Computed values

Mo2HfMnZn2Ba6O18 (No. 71) / DFT-r2SCAN / energy of formation: -2.75 eV per atom
FeSiN2 (No. 9) / DFT-r2SCAN / calculated band gap: 1.09 eV
AuPS (No. 62) / DFT-r2SCAN / calculated band gap: 0.00 eV
Th2Ir2Pt4Ga (R-3m), (0001) surface / RPBE / adsorption energy of H by RPBE: -0.51 eV / adsorption energy of CH3 by RPBE: 0.45 eV / adsorption energy of H less that of CH3 by RPBE: -0.96 eV
Al4ZnBaSi2 (No. 166) / DFT-r2SCAN / surface energy of the lowest termination of the easiest face: 0.85 J/m² / work function of the lowest termination of the easiest face: 1.89 eV
Mo4Cs5AsO16 (No. 2) / DFT-r2SCAN / volume: 20.2 Å³ per atom
La4O4NF (No. 10) / DFT-r2SCAN / shear modulus: 41 GPa / Young's modulus: 109 GPa
Pb3Ga2Hf6C3 (No. 166) / DFT-r2SCAN / mean surface energy of the equilibrium shape: 0.70 J/m² / share of the equilibrium shape on its main form of face: 68 % / flatness of the equilibrium shape: 4.04 / elongation of the equilibrium shape: 1 / sphericity of the equilibrium shape: 0.66 / formation energy of a 5 nm particle: -0.520 eV per atom
LaTeCl (Pnma) / r2SCAN+rVV10 / net moment: 0.00 μB per atom
Ti8PbGe15O48 (No. 1) / DFT-HSE06 / calculated band gap: 4.36 eV
Ba5FeMo4O20 (I41/a) / r2SCAN+U / calculated band gap: 2.25 eV
AlBaLiTe3 (No. 63) / DFT-HSE06 / calculated band gap: 1.68 eV